First-principles data

Q: What does MACE-MPA-0 (machine-learned potential) give for Mg2HgTeSSe (space group Pm)?
A: The ΔH_mix relative to HgMg2S2Se (P3m1) and HgMg2Te2Se (P3m1) is 13.38 meV/atom.